crystal	system	theory	minimum Mg-Si distance [Å]	minimum Mg-Ti distance [Å]	Bader charge on the magnesium solute [e]	change in grain boundary normal expansion with respect to the clean boundary [Å]
C54 TiSi2 (113) twin boundary with Mg substituting for Ti	1.4 solutes/nm², a < b < c setting	r2SCAN	2.60	3.15	1.59	0.06